r2SCAN run on Sr2MgPd4Ga3 (space group No. 115) finished: field gradient Vzz (Sr) = 1.29 ×10²¹ V/m², field gradient's asymmetry (Sr) = 0.93, quadrupole coupling size (Sr) = 9.49 MHz, highest NQR line (Sr) = 1.46 MHz, field gradient Vzz (Mg) = 0.79 ×10²¹ V/m², field gradient's asymmetry (Mg) = 0.00
r2SCAN run on Zr5GeBi3 (space group No. 193) finished: field gradient Vzz (Ge) = 10.4 ×10²¹ V/m², field gradient's asymmetry (Ge) = 0.00, quadrupole coupling size (Ge) = 49.2 MHz, highest NQR line (Ge) = 8.20 MHz, field gradient Vzz (Bi) = 16.1 ×10²¹ V/m², field gradient's asymmetry (Bi) = 0.89
r2SCAN run on Ag3Sb4F24 (space group No. 220) finished: field gradient Vzz (Ag) = -6.89 ×10²¹ V/m², field gradient's asymmetry (Ag) = 0.00, field gradient Vzz (Sb) = -0.63 ×10²¹ V/m², field gradient's asymmetry (Sb) = 0.00, quadrupole coupling size (Sb) = 8.28 MHz, highest NQR line (Sb) = 2.48 MHz
r2SCAN run on Cu2VO5 (space group No. 58) finished: field gradient Vzz (V) = 3.38 ×10²¹ V/m², field gradient's asymmetry (V) = 0.82, quadrupole coupling size (V) = 4.25 MHz, highest NQR line (V) = 0.844 MHz